First-principles data

When Ba<sub>2</sub>CoVO<sub>6</sub> (space group Pmm2) is calculated with HSE, the theoretical bandgap energy is 0.0 eV. We ran GGA-PBEsol on CdHgZnSe<sub>3</sub> (space group Imm2) and found that its crystal density is 6.446 g/cm3, its mean distance to the closest neighbouring atom is 2.551 Å, its a is 4.198 Å, its lattice parameter b is 4.204 Å, its unit-cell parameter c is 17.96 Å and its avg. NN distance at the Se site (4 neighbors) is 2.582 Å. We ran GGA-PBE on BaHo<sub>2</sub>FeS<sub>5</sub> (space group I4/mcm) and found that its a is 7.655 Å and its unit-cell parameter c is 13.38 Å. When Sr<sub>3</sub>CaHF<sub>7</sub> (space group Amm2) is calculated with SevenNet-0 (machine-learned potential), the incompressibility is 66 GPa. We ran GGA-PBEsol on 2H-CuScO<sub>2</sub> and found that its lowest ω<sub>opt</sub>(Γ) (< 0 if imaginary) is 48.11 cm⁻¹. We ran rVV10 on Ge<sub>5</sub>C<sub>7</sub> (space group P3m1) (at 1 GPa) and found that its DOS near E<sub>F</sub> (about ±0.4 eV) is 0.147 states/eV per atom. When Hf<sub>3</sub>Ru<sub>2</sub>CoAs<sub>3</sub> (space group Amm2) (-0.75% (001) biaxial strain) is calculated with GGA-PBE, the a is 3.883 Å, the lattice parameter b is 11.29 Å, the unit-cell parameter c is 6.472 Å, the crystal density is 11.96 g/cm3, the mean distance to the closest neighbouring atom is 2.540 Å and the shortest Ru nearest-neighbour distance is 2.536 Å. We ran HSE06@PBE on CaBaHfZrO<sub>6</sub> (space group Pm) (under uniaxial strain of +1% in the [100] direction) and found that its theoretical bandgap energy is 5.4 eV.